Simulation summary

compound	system	method	remark	result
SiH$_2$CH$_3$ adsorbed on the Si-terminated Mo$_3$Si(110) surface pre-covered by 17.7 F nm⁻²	1.35 nm² cell	r²SCAN+rVV10//rev-vdW-DF2	the same calculation in rev-vdW-DF2 missed its lab check on clean surfaces; the surface itself rearranges; the layer rearranges into a higher form than its reference, and a lower one may exist; an adsorbed state may be short-lived	ΔE$_{form}$ with CH$_4$, SiH$_4$ and H$_2$ gases as the energy reference 1.56 eV; ΔE$_{ads}$ relative to the clean surface (positive = weaker adsorption) 2.76 eV
SnF$_4$(001) surface	ligand transfer F* + BCl3 → Cl* + BFCl2, which hands Cl to a top Sn atom (originally bonded to 6 F; already with 2 Cl in place of as many F), 1.65 nm² cell	r²SCAN+rVV10	-	zero-point energy contribution to the activation energy from the adsorbed state 0.01 eV; ZPE correction to the transition-state energy (vs. separated reactants) 0.03 eV; zero-point energy correction to the pre-reaction adsorption energy 0.01 eV
elementary step Si$_3$H$_8$* → SiH$_3$SiH$_2$SiH$_2$* + H* on the Si termination of tetragonal WSi$_2$(112) at 6.4 nm⁻² Br precoverage	1.24 nm² cell	harmonic transition-state theory on optB88-vdW//rev-vdW-DF2	the same calculation in rev-vdW-DF2 missed its lab check on clean surfaces' barriers; the layer has a lower arrangement that the search missed; the surface itself rearranges; the layer rearranges into a higher form than its reference, and a lower one may exist; the saddle is mainly another motion than the bond's breaking	log₁₀ of the reaction probability per gas-surface collision at 300 °C, without blocking by the layer -12.2
In-Ga-Zn oxide (amorphous, 1:2:1 metal atomic ratio)	Ga atom (bonded to 4 O; 3.82 Å from the defect) at an O vacancy (charge +2; the missing O was bonded to 2 In and 1 Ga; nearest metals Ga at 2.4 Å, In at 2.4 Å, In at 2.4 Å, Zn at 3.0 Å and In at 3.6 Å)	LAK on r²SCAN geometries	such values missed their lab check; a learned potential made the glass	quadrupole interaction constant C_Q of the ⁷¹Ga nucleus 12.1 MHz
monoclinic zirconia	complex formed by Nb at the Zr position and Ga at the Zr position, charge +1, spin 1/2, about C1 symmetry, nucleus: O with 3 Zr at 2.04 to 2.20 Å, 2.73 Å from the atom with the most spin	HSE06	a lower, rearranged state exists	¹⁷O HFC principal value A$_{ii}$ (lowest in magnitude) -1.35 MHz; intermediate-magnitude principal value of the ¹⁷O hyperfine tensor -1.74 MHz; ¹⁷O principal hyperfine coupling constant (largest in magnitude) -27.0 MHz; core-polarisation term of the isotropic ¹⁷O HFCC 7.09 MHz
SiH$_2$Cl$_2$ on clean α-Al$_2$O$_3$(1-102)	coverage 0.82 per nm², intact	r²SCAN+rVV10	-	adsorbate net charge from Bader analysis -0.03 e; shift in the local vacuum level above the surface upon adsorption 0.32 eV
CoCl$_2$(10-14) carrying one additional CoCl$_2$ formula unit	reaction Co(PEt3)2* + 2 Cl* → CoCl2(PEt3)2(g) at the added Co atom (originally bonded to 4 Cl), 1.49 nm² cell	RPBE//r²SCAN+rVV10	not checked against measurements; another spin state is close in energy; its electronic state is in doubt	etch product desorption energy -0.20 eV
decomposition of Al(CH$_3$)Cl* to AlCl* + CH$_3$* on Al(CH$_3$)-covered Al/Rh-terminated RhAl(110) at 5.9 Al(CH$_3$)/nm²	1.01 nm² cell	RPBE//rev-vdW-DF2	the layer rearranges into a higher form than its reference, and a lower one may exist; a lower path, on which other bonds change too, may exist; only an estimate, as no saddle converged	energy barrier for the surface reaction from the adsorbed initial state 3.50 eV; reverse E$_a$ relative to isolated adsorbed products 2.18 eV; transition-state energy relative to that on the clean surface, both referenced to the gas phase 4.07 eV
Ga on As's site near the interface of HfO2 on GaAs(110)	1.1 Å into the GaAs from interface 1, the upper (110) face of GaAs against HfO2, at a site bonded to 3 Ga + 1 Hf	HSE06	one site in one model	M$_{tot}$ (spin) for charge state +1 1 Bohr magnetons; shortest bond length of the Ga atom, to Ga, charge state +1 2.447 Å; q$_{IAO}$(Ga), charge state +1 -0.01 e; highest Hirshfeld atomic spin density, on Ga, q = +1 0.24 Bohr magnetons
hydroxylated m-HfO$_2$(001) at a bridging OH coverage of 7.6 nm⁻²	F atom (bonded to Hf of the surface) of reacted F2 (split into 2 × F (on Hf)), coverage 0.95 per nm²	HSE06 ΔSCF on r²SCAN+rVV10 geometries	its lab check passed, but had no case like this; other products may be lower	F 1s core-level binding energy (CLBE, from the surface's pre-adsorption vacuum level, aligned to one measured peak) 688.50 eV
the gas-phase ligand exchange Cu(iPr-amd) + Al(C2H5)3 → Cu(C2H5) + Al(iPr-amd)(C2H5)2	iPr-amd: N,N'-diisopropylacetamidinate	r²SCAN-D4//ωB97X-D3(BJ)	not checked against measurements	enthalpy of reaction at 298 K -143.5 kJ/mol
rearranged form of fluorinated wurtzite ZnO(10-10), with F	recoil ejection of O from the surface, kick along the outward normal to the O atom, which has 4 O-Zn bonds to the surface and lies 1.75 Å below the highest atom, 1.34 nm² cell at 0 K	RPBE on r²SCAN geometries	not checked against measurements	energy cost of removing a neutral oxygen atom with all atomic positions fixed 6.11 eV
aluminum arsenide	Ge at the As position, charge +1, 2 unpaired electrons, no free-carrier scattering, 1e20 defects/cm³	HSE06 (partly with r²SCAN force constants) + T-matrix and Boltzmann transport	the same calculation in r2SCAN missed its lab check on dopants that give free carriers; the defect's scattering is probably a little low; leaves out scattering by the defect's spin or reorientation; rough, as its electronic state depends on the k-points	average inverse relaxation time for phonon-defect scattering at 0.5 THz 0.078 ns⁻¹; average inverse relaxation time for phonon-defect scattering at 1 THz 1.8 ns⁻¹; average inverse relaxation time for phonon-defect scattering at 1.5 THz 17 ns⁻¹; average inverse relaxation time for phonon-defect scattering at 2 THz 110 ns⁻¹; average inverse relaxation time for phonon-defect scattering at 3 THz 85 ns⁻¹; average inverse relaxation time for phonon-defect scattering at 4 THz 82 ns⁻¹
O$_3$ on Ru(0001) + 1.3 chd/nm² precoverage	1.59 nm² cell, chd: 1,3-cyclohexadiene	rev-vdW-DF2	this method missed its lab check on clean surfaces; includes a transfer of charge that depends on the cell, and is probably overstated; an adsorbed state may be short-lived; only a state on top of the layer, and a chemisorbed one may have been missed; it may split as it lands; the search may have missed a lower arrangement of the layer	surface binding energy of the adsorbate, E$_b$ (negative if bound) -0.90 eV
otherwise clean Si(001)-(2×1) with one subsurface Ge atom directly below the reaction site	reaction SiH2Cl* → SiHCl* + H* (decomposition of an adsorbed fragment; the group's H moves to a surface Si atom that is three or more bonds from its site, and its Si atom bonds to a surface Si atom that is two bonds from its site) at the two atoms of one dimer (Si-SiH2Cl and Si-Cl), 2.36 nm² cell	HSE06-D3(BJ)//r²SCAN+rVV10	not checked against measurements; a bare dimer is flat rather than buckled in some state; its electronic state is in doubt; the reference surface relaxed to a lower form	ΔE$_{rxn}$ -0.48 eV
single-silanol-terminated (101) surface of α-cristobalite SiO$_2$ with a hydroxyl density of 4.9 nm⁻²	etch step (*O)SiF2(CH3) + HF(g) → *OH + SiF3(CH3)(g) (HF breaking the last Si-O back bond), 1.63 nm² cell	transition-state theory on HSE06-D3(BJ)//r²SCAN+rVV10 with a ωB97M-V cluster correction	r2SCAN+rVV10 missed its lab check on barriers	log10 of the rate of passage through the TS in s⁻¹ per free site from the gas-phase reactant at 1 Torr and 25 °C -9.9; log10 of the rate of passage through the TS in s⁻¹ per free site from the gas-phase reactant at 1 Torr and 250 °C -4.8; log10 of the rate of passage through the TS in s⁻¹ per free site from the gas-phase reactant at 1 Torr and 600 °C -2.0; common logarithm of the rate coefficient in s⁻¹ for crossing the barrier from the adsorbed state at 25 °C -8.6; common logarithm of the rate coefficient in s⁻¹ for crossing the barrier from the adsorbed state at 250 °C 0.2; common logarithm of the rate coefficient in s⁻¹ for crossing the barrier from the adsorbed state at 600 °C 4.8